DFT (LDA) run on ordered Cd0.75Hg0.25S (#221) finished: electronic density of states near the Fermi level (within about 0.2 eV) = 0.165 states/eV per atom
hybrid DFT (HSE06) run on Sc8Si (#139) finished: electronic density of states near the Fermi level (within about 0.2 eV) = 1.250 states/eV per atom
GW (G0W0@PBE) run on V2RhPd (#123) finished: electronic density of states near the Fermi level (within about 0.2 eV) = 0.826 states/eV per atom, mean Fermi speed = 4.142 10⁵ m/s
DFT (r2SCAN) run on Au4AgIn (#65) finished: electronic density of states near the Fermi level (within about 0.2 eV) = 0.287 states/eV per atom
DFT (r2SCAN) run on ordered Pd4Se0.5S0.5 (#81), ε = +1.6% along [100], all other strain components zero finished: electronic density of states near the Fermi level (within about 0.2 eV) = 0.497 states/eV per atom, elastic strain energy = 2.496 meV/atom, σ_uniaxial (tensile > 0) = 3.219 GPa
AM05 run on Ag9Cu (#83), (100) in-plane biaxial strain of +3% finished: electronic density of states near the Fermi level (within about 0.2 eV) = 0.269 states/eV per atom
DFT (r2SCAN) run on LaPtPdIn2 (#129) (remark: doubtful) finished: electronic density of states near the Fermi level (within about 0.2 eV) = 0.652 states/eV per atom
MS2 run on Pt6GaSn (#225), under 9 GPa finished: electronic density of states near the Fermi level (within about 0.2 eV) = 0.464 states/eV per atom
DFT-PBEsol run on Mn2Ir4InAl (P4/mmm) finished: electronic density of states near the Fermi level (within about 0.2 eV) = 0.570 states/eV per atom, electron spin polarization in an energy window around EF = 90.88 %, largest atomic spin magnetic moment = 3.657 μB, μ_orb of the most magnetic element = 0.100 μB, isotropic shear modulus μ (Hill approximation) = 85.61 GPa, Hill-averaged Young's modulus = 229.0 GPa
DFT (LDA) run on Nb2Se (#129), (001) in-plane biaxial strain of -2% finished: electronic density of states near the Fermi level (within about 0.2 eV) = 0.765 states/eV per atom
DFT-PBEsol run on Ba2InP2 (#36), (001) in-plane biaxial strain of +1% (remark: doubtful) finished: electronic density of states near the Fermi level (within about 0.2 eV) = 0.333 states/eV per atom
r2SCAN+D3(BJ) run on InCuBi2O2S2 (P-4m2) finished: electronic density of states near the Fermi level (within about 0.2 eV) = 0.219 states/eV per atom
r2SCAN+SOC run on Zr6RuRh (#139) finished: electronic density of states near the Fermi level (within about 0.2 eV) = 0.926 states/eV per atom
rMS-RPBEl run on TaNi4Al5 (#123), (001) in-plane biaxial strain of +0.5% finished: electronic density of states near the Fermi level (within about 0.2 eV) = 0.406 states/eV per atom, elastic strain energy = 0.245 meV/atom, mean biaxial stress (tension positive) = 1.018 GPa
rMS-RPBEl run on Ti6CSe2 (C2/m) finished: electronic density of states near the Fermi level (within about 0.2 eV) = 0.682 states/eV per atom
TASK run on Ta4Cr2C3 (#156) (remark: doubtful: the average over energy may be far from the value at the Fermi level itself, and can even change the other way) finished: electronic density of states near the Fermi level (within about 0.2 eV) = 0.366 states/eV per atom
DFT (r2SCAN) run on Cu8Ga (#139), uniaxially strained by +1% along [001] finished: electronic density of states near the Fermi level (within about 0.2 eV) = 0.308 states/eV per atom, elastic strain energy = 0.232 meV/atom, σ_uniaxial (tensile > 0) = 0.679 GPa
MVS run on TiMnRh2 (#123), fixed ScMnRh2 cell finished: electronic density of states near the Fermi level (within about 0.2 eV) = 0.280 states/eV per atom, mean Fermi speed = 4.086 10⁵ m/s, electron spin polarization in an energy window around EF = -17.95 %, largest atomic spin magnetic moment = 4.120 μB
BEEF-vdW run on HfNb2P (#63), under 5 GPa finished: electronic density of states near the Fermi level (within about 0.2 eV) = 0.460 states/eV per atom
DFT (r2SCAN) run on Rh3Co4Ni (#6) finished: electronic density of states near the Fermi level (within about 0.2 eV) = 0.954 states/eV per atom, electron spin polarization in an energy window around EF = -51.19 %, largest atomic spin magnetic moment = 2.106 μB
mBEEF run on TiCuAl2 (#123) finished: electronic density of states near the Fermi level (within about 0.2 eV) = 0.477 states/eV per atom, mean Fermi speed = 4.527 10⁵ m/s
MGGAC run on Ni2CoPb (#216) finished: electronic density of states near the Fermi level (within about 0.2 eV) = 0.696 states/eV per atom, mean Fermi speed = 4.987 10⁵ m/s, electron spin polarization in an energy window around EF = -40.77 %, largest atomic spin magnetic moment = 1.772 μB
DFT (LDA) run on Mg2CdGeS4 (#8), (001) in-plane biaxial strain of +1% finished: electronic density of states near the Fermi level (within about 0.2 eV) = 0.029 states/eV per atom
DFT (LDA) run on HgMnSeTe (#156), fixed HgZnSeTe cell finished: electronic density of states near the Fermi level (within about 0.2 eV) = 0.373 states/eV per atom, electron spin polarization in an energy window around EF = -67.66 %, largest atomic spin magnetic moment = 4.230 μB